Formula  Symmetry  Theory  Mean distance from the Ru site to its 9 nearest neighbours [Å]
CoPd2RuGe8  C2, No. 5  r2SCAN meta-GGA  2.604